Computed values

Crystal  System  Functional  Remark  Transition-state Mo–O bond length for the bond being broken [Å]  q_Bader(ads) at the TS [e]  ΔZPE‡ (forward) [eV]
MoOCl* dissociation to MoCl* and O* on Mo/Si-terminated t-MoSi2(110)  -  rev-vdW-DF2  the saddle has no imaginary mode on a rigid slab  2.66  -1.73  -0.03
bond-breaking step MoO2I2* → MoOI2* + O* on boron-precovered molybdenum (321), 16.2 B nm⁻²  surface cell area 1.11 nm²  rev-vdW-DF2  the saddle has no imaginary mode on a rigid slab; the surface itself rearranges; the search may have missed a lower arrangement of the layer  3.16  -1.80  0.00